DFT results

| Compound | Method | Distance to the nearest Si atom (at its lowest site) [Å] | Height above the clean surface's outermost atom (at its lowest site) [Å] | Bader charge (at its lowest site) [e] | Magnitude of its Hirshfeld spin moment (at its lowest site) [μB] |
|---|---|---|---|---|---|
| a single Sn adatom on bare CoSi2(111), ending in a Si-Co-Si trilayer | r2SCAN+rVV10 | 2.80 | 1.62 | 0.50 | 0.00 |
| isolated Pb_ad on H:Si(100)-(2×1) (one Si–H bond per dimer atom) | r2SCAN+rVV10 | 2.70 | 0.54 | 0.38 | 0.00 |